Simulation summary

| compound | symmetry | method | result |
|---|---|---|---|
| Ti₃Al₂Bi | P4/nmm, No. 129 | r2SCAN | modulus of rigidity 30 GPa; Young's modulus 75 GPa |
| Pb₂(PO₄)I | P2₁/c, No. 14 | an optimally tuned hybrid (PBE-based, with a spin-orbit correction) | theoretical lowest direct band gap minus fundamental band gap from the optimally tuned hybrid 0.02 eV |